At the r2SCAN level, cobalt at the rhodium position in tetragonal V3RhAu (I4mm) (1/5 substitution) shows a lattice constant a of 3.034 angstrom, a c of 15.26 angstrom, an average distance from the dopant site to its 13 nearest neighbors of 2.766 angstrom and a change in cell volume per atom of -1.108 %.
At the PBEsol level, a neutral molybdenum monovacancy (site 1 of 2) in rhombohedral Ti3Mo2Al2C3 (R3m) (calculated in a cell of 40 atoms) shows an electronic density of states near the Fermi level (within about 0.4 eV) of 0.431 states/eV per atom.